Computed values

When a cubic RhZnSn(110) slab (F$\bar{4}$3m) (10.7 Å film) is calculated with HISS (remark: doubtful: it includes the strain energy of another functional's geometry), the surface energy is 1.12 J/m2.
When triclinic Te$_{2}$As$_{2}$S (P$\bar{1}$) is calculated with LDA (remark: doubtful: it includes the strain energy of another functional's geometry), the formation energy is -0.01 eV/atom.
When an As-on-Pt substitution ($\mathrm{As_{Pt}}$) in L12 PtCu$_{3}$ (1 in 8) is calculated with r2SCAN, the lattice constant a is 3.686 Å, the mean distance from the doped site to its 12 nearest neighbours is 2.616 Å and the change in volume per atom is 0.251 %.
When a slab cut parallel to the (001) plane of Pt$_{6}$Cu$_{5}$Sb (about 12 Å thick (on the ordered crystal's own axes), with Ag for the outermost Cu) is calculated with PBEsol, the work function is 5.04 eV.